Simulation summary

We ran DFT-r2SCAN on VMo3P2 [Immm, no. 71] and found that its real part of the dielectric constant at a wavelength of 633 nm is 3.0 and its Im(ε) at 633 nm is 30.

When Fr3OI [P63/mmc] is calculated with r²SCAN+rVV10 shifted to the HSE06 gap, the refractive index n (λ → ∞) is 1.92, the electronic contribution to the dielectric constant is 3.68, the real refractive index (589 nm) is 2.00, the birefringence in the long-wavelength limit is 0.011, the double refraction for 589 nm light is 0.027 and the optical absorption edge at 1 μm⁻¹ (direct transitions only) is 2.68 eV.

We ran r²SCAN shifted to the HSE06 gap on LiPdGaF6 [P-31c, no. 163] and found that its refractive index n (λ → ∞) is 1.56, its electronic contribution to the dielectric constant is 2.45, its real refractive index (589 nm) is 1.58, its birefringence in the long-wavelength limit is 0.005, its double refraction for 589 nm light is 0.008 and its Abbe number V_d is 39.

We ran r²SCAN+rVV10 on CsCu2BrCl2 [P21/m, no. 11] and found that its 46 component of the elastic stiffness tensor in Voigt notation is 1.2 GPa.

We ran DFT-r2SCAN on Ca2Ni4GaSn3 [P-4m2] and found that its free-carrier plasma energy without interband screening is 4.77 eV, its minimum Drude plasma frequency over polarization directions is 3.95 eV, its energy of the lowest plasmon mode is 13.29 eV, its −Re(ε)/Im(ε) at a wavelength of 633 nm is 0.73, its percentage of solar radiation absorbed by an opaque slab is 36 % and its VLT (10 nm film) is 40 %.

When ThBr3Cl [C2/m, no. 12] is calculated with r²SCAN+rVV10, the formation energy from the elements is -2.08 eV/atom.

We ran DFT-r2SCAN on Cs3KF4 [Cmmm] and found that its minimum potassium–fluorine bond distance d_min is 2.78 Å and its minimum cesium–fluorine bond distance d_min is 2.93 Å.

When Ca2Au7In [P-4m2] is calculated with DFT-r2SCAN, the density of states at the Fermi level with spin-orbit coupling is 0.32 per eV per atom.

We ran DFT-r2SCAN on ScHf3Ge4 [Pm, no. 6] and found that its number of electrons in occupied 3d states per Sc atom is 2.0, its centroid of the occupied Sc 3d PDOS (E_F = 0) is -2.05 eV, its number of electrons in occupied 5d states per Hf atom is 3.2, its centroid of the occupied Hf 5d PDOS (E_F = 0) is -2.54 eV, its number of electrons in occupied 4s states per Ge atom is 1.3 and its centroid of the occupied Ge 4s PDOS (E_F = 0) is -9.43 eV.

When K7US6 [R3, no. 146] is calculated with r²SCAN+rVV10, the average volume per atom is 30.4 Å³ per atom.

We ran r²SCAN shifted to the HSE06 gap on Na3PbF6 [R3] and found that its ordinary refractive index at 589 nm is 1.41 and its refractive index n_c at 589 nm is 1.33.

We ran r²SCAN+U on Cs2Cu2NiF6 [C2/m] and found that its minimum copper–fluorine bond distance d_min is 1.92 Å, its minimum nickel–fluorine bond distance d_min is 2.02 Å and its minimum cesium–fluorine bond distance d_min is 2.99 Å.

When Sr3Ga2P4 [C2/c, no. 15] is calculated with DFT-HSE06, the theoretical minimum direct energy gap is 1.87 eV and the theoretical band gap including spin-orbit coupling is 1.78 eV.

When the 119Sn Mössbauer spectrum of MgAg5Sn [C2/c] is calculated with DFT-r2SCAN, the Sn isomer shift relative to CaSnO3 or SnO2 is 2.19 mm/s, the tin quadrupole splitting Δ is -0.97 mm/s, the Sn-site V_zz is 10.6 ×10²¹ V/m² and the Sn quadrupolar asymmetry parameter η_Q is 0.84.

We ran DFT-r2SCAN on Rh2AgGa2 [P4/mbm, no. 127] and found that its ε_2^inter(0.5 eV) is 61, its ε_2^inter(0.75 eV) is 39, its ε_2^inter(1 eV) is 33, its ε_2^inter(1.25 eV) is 24, its ε_2^inter(1.5 eV) is 21 and its ε_2^inter(2 eV) is 12.

When Na3ScTi2Se6 [C2/m, no. 12] is calculated with DFT-HSE06, the theoretical minimum direct energy gap is 1.81 eV.